Simulation summary

G0W0 from r²SCAN (with r²SCAN's spin-orbit coupling added) run on hexagonal LiSrP (P63/mmc, hexagonal) finished: theoretical difference between the direct and fundamental band gaps (G0W0+SOC) = 0.10 eV